Computed values

formula  space group  system  theory  result
HfCo2Si2  I4/mmm, tetragonal  point defect Pt_Co, 1 in 10  PBEsol  substitution energy 0.07 eV
HgSr2P2  Cmc2_1, orthorhombic  point defect Sb_P (8-fold site), 1 in 12  r2SCAN  computed max. energy gap near EF 0.615 eV; computed energy gap between occupied and unoccupied states 0.615 eV
Mo4Nb3Ti  Pmmm, orthorhombic  -  r2SCAN  heat of formation -0.10 eV per atom
Zn8Hg2S2Te7Se  C2, monoclinic  -  r2SCAN  E_onset (α = 10 μm⁻¹) 2.006 eV; reflectivity at 589 nm 28.89 %; real refractive index (589 nm) 3.200; extinction coefficient κ (λ = 589 nm) 0.601; real refractive index (193 nm) 1.925; extinction coefficient κ (λ = 193 nm) 2.168